Q: What does harmonic transition-state theory on RPBE//rev-vdW-DF2 give for the reaction TaH2(NH3)Cp2* → TaH2(NH2)Cp2* + H* on N-terminated ε-TaN(10-11) (remark: an adsorbate's ring lies on the surface, and has nearly left its metal; the saddle is mainly another motion than the bond's breaking)?
A: The lg(k_fwd/s⁻¹) at 200 °C is 1.8, the lg(k_fwd/s⁻¹) at 300 °C is 3.9 and the lg(k_fwd/s⁻¹) at 400 °C is 5.5.